bare (110)-oriented tungsten surface, C atom (in CO; bonded to O, and to 4 W of the surface) of the adsorbed product of the step W(CO)5* → W(CO)4* + CO* (earlier: W(CO)6 dissociates at its bond to CO), coverage = 0.88/nm2 / PBEsol ΔSCF on r2SCAN+rVV10 geometries (remark: its lab check passed, but had no case like this; the product may have lower forms) / core-level C 1s binding energy (from the Fermi level, calibrated to one measured line) 284.91 eV
perovskite-type BaTiO3, (111)-oriented film, biaxial strain 0%, space group Cm (No. 8), pc axes with a ≤ b ≤ c / DFT-PBEsol (remark: the same calculation in r2SCAN+rVV10 missed its lab check; functionals give different space groups; the cell is polar, so this may be a frozen ferroelectric's response; r2SCAN+rVV10 missed a lab check of how strain shifts anatase's soft mode) / soft-mode share of the ionic permittivity along b 0.29 / soft-mode share of the ionic permittivity along c 0.29